Calculated properties

[DFT-r2SCAN] Bi-doped Si3Ge (P-4m2, 6.25% of Ge sites substituted, 7.5×10²⁰ cm⁻³), periodically doped ordered alloy, neutral dopants in the -42m-symmetric configuration, cell held at the pristine r2SCAN size and shape (remark: not checked against measurements): average bond length around Bi = 2.632 angstrom, displacement of the Bi atom from its ideal lattice site = 0.00 angstrom, mean undoped-host bond length at the substitution site = 2.396 angstrom
[DFT-r2SCAN] 3C polytype of SiC (F-43m) with bismuth substituting for 3.7% of the silicon at a dopant density of 1.8×10²¹ cm⁻³, regular array of uncharged dopant atoms, r2SCAN-optimized cell of the undoped host, site point group -43m (remark: not checked against measurements): average bond length around Bi = 2.121 angstrom, displacement of the Bi atom from its ideal lattice site = 0.00 angstrom, mean undoped-host bond length at the substitution site = 1.887 angstrom
[DFT-r2SCAN] 4H-SiC:Bi (P63mc, 1.56% of Si sites, [Bi] = 7.6×10²⁰ cm⁻³), periodic array of neutral dopants, site beside 4 C (quasi-cubic), at the undoped r2SCAN lattice, site symmetry 3m (remark: not checked against measurements; another form is close in energy, and other methods may prefer it): average bond length around Bi = 2.188 angstrom, smallest first-neighbour distance around bismuth = 2.184 angstrom, maximum nearest-neighbor (NN) distance d_max of Bi = 2.199 angstrom, displacement of the Bi atom from its ideal lattice site = 0.03 angstrom, mean undoped-host bond length at the substitution site = 1.885 angstrom, average linear lattice strain if the cell were allowed to relax = 0.371 %
[DFT-r2SCAN] Si3Ge (space group P-4m2) with 4.17% of the Si atoms replaced by Bi (1.5×10²¹ cm⁻³), ordered alloy, periodic array of neutral dopants, site beside 2 Si and 2 Ge, at the undoped r2SCAN lattice, site symmetry mm2 (remark: not checked against measurements; another form is close in energy, and other methods may prefer it): average bond length around Bi = 2.652 angstrom, smallest first-neighbour distance around bismuth = 2.632 angstrom, maximum nearest-neighbor (NN) distance d_max of Bi = 2.673 angstrom, displacement of the Bi atom from its ideal lattice site = 0.01 angstrom, mean undoped-host bond length at the substitution site = 2.379 angstrom
[DFT-r2SCAN] 4H-SiC:Bi (P63mc, [Bi] = 3.0×10²¹ cm⁻³, 6.25% of C sites), periodic array of neutral dopants, site beside 4 Si (hexagonal), at the undoped r2SCAN lattice, site symmetry 3m (remark: not checked against measurements; another form is close in energy, and other methods may prefer it): average bond length around Bi = 2.363 angstrom, smallest first-neighbour distance around bismuth = 2.344 angstrom, maximum nearest-neighbor (NN) distance d_max of Bi = 2.369 angstrom, displacement of the Bi atom from its ideal lattice site = 0.04 angstrom, magnetic moment per dopant atom = 0.51 μB, mean undoped-host bond length at the substitution site = 1.886 angstrom